formula	system	method	remark	result
interstitial O near the interface of amorphous HfO2 on amorphous InGaZnO4	0.5 Å into the amorphous HfO2 from interface 1, bonded to 1 O + 1 Zn at charge +2, bonded to 1 Hf + 1 In + 1 Zn at charge -2	r2SCAN meta-GGA	one site in one model; one charge is only metastable; its depth differs with its charge; the same calculation in HSE06 missed its lab check	ε(0/-1) − E_VBM, a-InGaZnO₄ 1.53 eV
nitrogen substituting for oxygen near the interface of amorphous SiO₂ on amorphous InGaZnO₄, model 2	3.5 Å into the amorphous InGaZnO4 from interface 1	TASK	one site in one model; one charge is only metastable; the glass itself may hold the carrier; the defect moves or rebonds away from this site; includes a wider rearrangement of the stack; an unsure charge correction; the same calculation in HSE06 missed its lab check	ε(+7/+5) − E_VBM, a-InGaZnO₄ -0.90 eV